formula	space group	system	experiment	method	remark	ionization potential [eV]
MgPbS2(010) surface	No. 59	slab thickness = 14.2 Å	-	r2SCAN	-	4.7
GeSiN2O	-	(100) film, about 10 Å thick (on the ordered crystal's own axes), with P for the outermost N	-	PBEsol	-	5.7
In6P5As(010) surface	No. 8	slab thickness = 12.5 Å	-	PBEsol	-	5.1
MoSSe	P-3m1	sheet, 3 layers	-	PBEsol	doubtful	5.4
BN	No. 187	free-standing 2D crystal, 4L	-	rVV10	doubtful	5.9
rutile HfO2(001) surface	-	slab thickness = 14.6 Å	-	vdW-DF-C09	-	5.4
BiSbSeTe2	No. 160	free-standing 2D crystal, 1-layer	-	HSE06@PBE	doubtful	5.3
Li4AgCuSb2(11-20) surface	No. 160	slab thickness = 11.5 Å	-	PBE	-	3.6
Mo2SSe3	No. 10	free-standing 2D crystal, 3L	-	LAK	doubtful	5.0
zinc-blende HgTe(110) surface	-	slab thickness = 9.2 Å	HgTe (F-43m): ionisation energy = 5.5 eV (photoelectric threshold)	PBEsol	-	4.9
TaVO5	Pmn21	(100) surface, 5.6 Å film	-	PBE	-	6.4
alpha-quartz SiO2	P3221	(0001) surface, 12.7 Å film	SiO2 (amorphous): ionisation energy = 9.4 eV	r2SCAN	-	8.7